Calculated properties

With DFT (LDA), we obtain for monoclinic ZrTi4Ir [#12] (remark: doubtful: it includes the strain energy of another functional's geometry) an E_form of -0.4 eV/atom.
With DFT-r2SCAN, we obtain for orthorhombic ZrNb3Ta2Au4 [#38] an E_form of -0.2 eV/atom.
With OFR2, we obtain for SrCuBi [P4/nmm] (remark: doubtful: it includes the strain energy of another functional's geometry) an E_form of -0.5 eV/atom.
With rMS-RPBEl, we obtain for vacancy-ordered double perovskite Cs2HfBr6 [Fm-3m] (remark: doubtful: it includes the strain energy of another functional's geometry) an E_form of -1.7 eV/atom. When it is measured, the formation enthalpy is -1793 kJ/mol (298 K).
Calculations on tetragonal Ba2Sn2S5O [#139] with DFT-PBEsol yield an E_form of -1.2 eV/atom.
With AM05, we obtain for orthorhombic Ge3C2 [#44] (remark: doubtful: it includes the strain energy of another functional's geometry) an E_form of 0.5 eV/atom.
Calculations on monoclinic AlGaSeSTe [#9] with WC yield an E_form of -0.6 eV/atom.
Calculations on cubic Ta3NbRu12 [#229] with PET-MAD-S 1.6 (machine-learned potential) yield an E_form of -0.2 eV/atom.
With MACE-MPA-0+D3(BJ) (machine-learned potential), we obtain for Sn2LaBi3Pb2O12 [R3] an E_form of -1.8 eV/atom.
Calculations on monoclinic Au2HgSiSSe3 [#8] with optPBE-vdW yield an E_form of -0.2 eV/atom.
With MACE-MPA-0 (machine-learned potential), we obtain for tetragonal LaPt4Au8 [#139] an E_form of -0.3 eV/atom.
With PET-OMat-S+D3(BJ) (machine-learned potential), we obtain for monoclinic WGaSe4 [#12] an E_form of -0.3 eV/atom.
Calculations on monoclinic Pt4Al3In3 [#8] with PET-OMat-S (machine-learned potential) yield an E_form of -0.7 eV/atom.
With DFT-HSE06, we obtain for orthorhombic VRh [#65] (remark: doubtful: it includes the strain energy of another functional's geometry) an E_form of -0.6 eV/atom.
Calculations on trigonal Pd9Sn2Pb [#164] with DFT-HSE06 (remark: doubtful: it includes the strain energy of another functional's geometry) yield an E_form of -0.6 eV/atom.
With PET-MAD-S 1.6 (machine-learned potential), we obtain for tetragonal titanium aluminide [#141] an E_form of -0.4 eV/atom. In experiments on TiAl (P4/mmm), the formation enthalpy is -75 kJ/mol.